Computed values

Ru2GaAl (P4/mmm), (110) surface, 6.3 Å film | PBE | vacuum work function 4.52 eV
hcp Al (P63/mmc), (0001) surface, 11.7 Å film | AM05 | vacuum work function 4.10 eV; vs measured: Al (phase not stated): work function 4.28 eV (electrode, literature value used for barrier calculation)
MnNi4 (I4/mmm), (110) surface, 3.4 Å film | PBEsol (remark: doubtful) | vacuum work function 5.11 eV
WMo (C2/m), (100) slab, 8.9 Å slab | PBEsol | vacuum work function 4.80 eV
O3-NaCoO2 (R-3m), (11-20) slab, 4.4 Å slab | revPBE | vacuum work function 3.06 eV
YCl (R-3m), sheet, 2 layers | r2SCAN+D3(BJ) | vacuum work function 4.65 eV
W2MoSi6 (C222), (001) surface, 19.8 Å film | r2SCAN | vacuum work function 4.20 eV
Ru2Pt (C2/m), (110) slab, 5.2 Å slab | PBEsol | vacuum work function 4.75 eV
PtAl (P4/mmm), (110) slab, 13.7 Å slab | PBEsol | vacuum work function 4.92 eV
RhCo (P-6m2), (11-20) slab, 8.0 Å slab | r2SCAN+rVV10 | vacuum work function 4.52 eV
α′-Ag3In, (111) slab, 9.8 Å slab | PBE+D3(BJ) | vacuum work function 4.31 eV
BiSb3 (R3m), (11-20) slab, 4.4 Å slab | PBE+D3 | vacuum work function 4.08 eV
BiSbTe3, Hg-for-Sb substitution in a sheet, 1 out of 4 | PBEsol+D3 (remark: doubtful) | vacuum work function 5.04 eV
PtCu5 (C2/m), (100) slab, 20.9 Å slab | r2SCAN | vacuum work function 4.51 eV
GdFe2Sb2 (I4/mmm), (101) slab, 7.5 Å slab | PBE | vacuum work function 4.59 eV
TiPdAlAs (Pmn21), (100) surface, 5.4 Å film | PBEsol | vacuum work function 4.46 eV
Ni2GeSi (Pmc2_1), (010) slab, 16.9 Å slab | PBEsol | vacuum work function 4.44 eV
Mn3Zn2Al (P4/mmm), (110) slab, 5.8 Å slab | AM05 | vacuum work function 3.88 eV
WAs2 (C2/m), (100) slab, 8.0 Å slab | WC | vacuum work function 4.72 eV
C1b MnPtSb, (110) slab, 6.6 Å slab | PBE | vacuum work function 4.53 eV
Mo3Ag2 (C2/m), (100) slab, 13.6 Å slab | PBEsol | vacuum work function 4.10 eV
TiC, (001) film, about 11 Å thick | vdW-DF2 | vacuum work function 4.66 eV
FeB4 (Pnnm), (001) surface, 7.5 Å film | r2SCAN (remark: doubtful) | vacuum work function 5.43 eV
Co3Al8 (C2/m), (100) slab, 8.1 Å slab | LDA | vacuum work function 4.07 eV
Cu4Zn (I4/m), (110) surface, 4.1 Å film | RPBE | vacuum work function 4.03 eV
MnP-type ZrTe, (001) slab, 10.5 Å slab | PBE | vacuum work function 3.77 eV
GaSbTe3 (R3m), 2D slab, 3-layer-thick film | PBE+D3(BJ) (remark: doubtful) | vacuum work function 4.92 eV
NiAl3 (R-3m), (11-20) surface, 7.2 Å film | PBEsol | vacuum work function 4.05 eV
Rb2Pd3Se4 (Fddd), (010) slab, 11.1 Å slab | PBE | vacuum work function 4.07 eV
face-centered cubic Au, (111) slab, 12.0 Å slab | LDA | vacuum work function 5.63 eV; vs measured: work function 5.31 eV (fcc, (111) face)
Ni2GaSb (Pmn2_1), (100) slab, 5.5 Å slab | PBE | vacuum work function 4.66 eV
Zr, (0001)-oriented film, ~13 Å thick, outermost Zr replaced by Nb | PBE | vacuum work function 4.42 eV